Computed values

| Crystal | Space group | System | measured | Method | Calculated band gap [eV] |
|---|---|---|---|---|---|
| tetragonal silver gallium disulfide | - | +1.6% (100) biaxial strain, out-of-plane dimension fixed | unstrained AgGaS2 (chalcopyrite, I-42d): band gap 2.64 eV | HSE | 2.18 |
| ordered Cd0.2Zn0.8S0.6Se0.4 | I-4m2, No. 119 | - | - | HSE | 2.54 |
| ordered BaMg2Zn0.5Cd0.5Cu | P4mm, No. 99 | - | - | AM05 | 0.00 |
| ScAgSe2 | P-3m1, No. 164 | +2.25% (10-10) biaxial strain | - | r²SCAN | 0.85 |
| carbon | Fd-3m, No. 227 | - | band gap 5.3 eV (diamond, 298 K) | SCC-DFTB (tight binding) | 6.94 |
| ordered Ba0.5Ca0.5AgAs | P-3m1, No. 164 | +1.5% strain along [11-20], no Poisson relaxation | - | GGA-PBEsol | 0.00 |
| BaRhO6I | P312, No. 149 | pressure: 10 GPa | - | PBEsol+DMFT | 2.95 |
| C6H4BrNO2 | P-1, No. 2 | pressure: 1.5 GPa | - | rVV10 | 2.84 |